Co3 Mn4 Ni1 (I4/mmm, tetragonal), (100) facet, film 4.0 angstroms in thickness; hybrid DFT (HSE06) (remark: doubtful: it includes the strain energy of another functional's geometry); γ_surf: 1.51 J/m^2